DFT results

At the r²SCAN level, Sc6NiTe2 (space group P-62m) shows a mean on site force constant (Sc) of 87 N/m, a mean on site force constant (Ni) of 54 N/m and a mean on site force constant (Te) of 109 N/m. According to r²SCAN, YAlCO (space group P63mc) has a mean on site force constant (Y) of 225 N/m, a mean on site force constant (Al) of 245 N/m, a mean on site force constant (C) of 204 N/m and a mean on site force constant (O) of 202 N/m. At the r2SCAN+rVV10 level, Tl3PS4 (space group Pnma) shows a mean on site force constant (Tl) of 30 N/m, a mean on site force constant (P) of 345 N/m and a mean on site force constant (S) of 124 N/m. At the r²SCAN level, Sr3Ce2PaN6 (space group C2/m) shows a mean on site force constant (Sr) of 102 N/m, a mean on site force constant (Ce) of 185 N/m, a mean on site force constant (Pa) of 323 N/m and a mean on site force constant (N) of 88 N/m. At the r²SCAN level, K2Cu3P4O12F4 (space group P21/c) shows a mean on site force constant (K) of 36 N/m, a mean on site force constant (Cu) of 188 N/m, a mean on site force constant (P) of 1020 N/m, a mean on site force constant (O) of 357 N/m and a mean on site force constant (F) of 219 N/m. According to r²SCAN, YNiGa4 (space group Cmcm) has a mean on site force constant (Y) of 108 N/m, a mean on site force constant (Ni) of 146 N/m and a mean on site force constant (Ga) of 98 N/m. At the r2SCAN+U level, Ba3Fe2O6 (space group I4/mmm) shows a mean on site force constant (Ba) of 118 N/m, a mean on site force constant (Fe) of 242 N/m and a mean on site force constant (O) of 127 N/m. At the r²SCAN level, V4SiSe4S4 (space group F-43m) shows a mean on site force constant (V) of 188 N/m, a mean on site force constant (Si) of 210 N/m, a mean on site force constant (Se) of 133 N/m and a mean on site force constant (S) of 160 N/m. At the r²SCAN level, LiBeP (space group P4/nmm) shows a mean on site force constant (Li) of 34 N/m, a mean on site force constant (Be) of 111 N/m and a mean on site force constant (P) of 160 N/m. At the r²SCAN level, TlSc3(BO3)4 (space group R32) shows a mean on site force constant (Tl) of 134 N/m, a mean on site force constant (Sc) of 262 N/m, a mean on site force constant (B) of 607 N/m and a mean on site force constant (O) of 324 N/m. At the r2SCAN+U level, Ba7Cr(BO3)6 (space group P-1) shows a mean on site force constant (Ba) of 105 N/m, a mean on site force constant (Cr) of 378 N/m, a mean on site force constant (B) of 580 N/m and a mean on site force constant (O) of 279 N/m. According to r²SCAN, TiMn2 (space group P63/mmc) has a mean on site force constant (Ti) of 128 N/m and a mean on site force constant (Mn) of 161 N/m.